Calculated properties

| formula | case | functional | remark | energy of the bulk phase the film was cut from, relative to bulk wurtzite (P63mc) [meV per cation] |
|---|---|---|---|---|
| 9-cation-layer free-standing (110) slab of NaCl-type GaN (Fm-3m) | clean surface | PBEsol on r2SCAN+rVV10 geometries | not checked against measurements | 873.2 |